Simulation summary

Calculations on a Cl-for-O substitution in antiperovskite Rb₃AuO (Pm3̄m, No. 221) (1/7 substitution) with HSE yield a ΔE_sub of -1.32 eV.